compound  symmetry  functional  remark  maximum zone-center phonon frequency (no LO-TO splitting) [cm⁻¹]
Hf2Ti2C3N  R-3m  GGA-PBEsol  without LO-TO splitting  709
InSbSTe2  Pm, monoclinic  rVV10  without LO-TO splitting  236
Nb5S2  I4/mmm  MACE-MPA-0 (machine-learned potential)  without LO-TO splitting  232
In2SbTe  P4/mmm  MACE-MPA-0 (machine-learned potential)  without LO-TO splitting  107
Zr4FeCu3  P4/mmm, tetragonal  GGA-PBEsol  without LO-TO splitting  217
Po2Bi2S  R-3m, rhombohedral  PET-MAD-S 1.6+D3(BJ) (machine-learned potential)  without LO-TO splitting  167
Nb5CrMn4  P4/mmm, tetragonal  PET-OMat-S (machine-learned potential)  without LO-TO splitting  295
Ti2Rh3  I4/mmm, tetragonal  GGA-PBEsol  without LO-TO splitting  290
Ti3MoCo2  P4/mmm, tetragonal  GGA-PBEsol  without LO-TO splitting  328
CaLaZnIn  F-43m, cubic  GGA-PBEsol  without LO-TO splitting  166
Cr4AuGaC2  P-6m2, hexagonal  GGA-PBEsol  without LO-TO splitting  712
Ti2Pt3Cu3  R32  GGA-PBEsol  without LO-TO splitting  299